Computed values

When InCu<sub>4</sub>Mg (F-43m, cubic) is calculated with DFT-r2SCAN, the solar absorptance α<sub>s</sub> (flat surface) is 30 %, the plasmonic figure of merit −ε′/ε″ at 633 nm is 0.05, the optical reflectivity at a wavelength of 633 nm is 61 %, the visible light transmission (VLT) at 10 nm film thickness is 18 %, the reflectance contrast between polarisations at 633 nm is 0 points and the imaginary part of the interband dielectric function averaged over 800–2500 nm is 22.5.